First-principles data

crystal  case  theory  remark  NQCC C_Q for ¹⁷O [MHz]
amorphous mixed oxide of indium, gallium and zinc in the atomic proportions 2:3:1  O atom (bonded to 1 In and 2 Ga; to 2 In and 2 Ga without the defect; 2.75 Å from the defect) at an O vacancy holding one H (charge +1; as H on metal; the missing O was bonded to 2 In and 2 Ga; nearest metals In at 2.1 Å, Ga at 2.2 Å, Ga at 2.4 Å, In at 2.5 Å and Zn at 2.9 Å)  LAK on r²SCAN geometries  such values missed their lab check; a learned potential made the glass  -3.73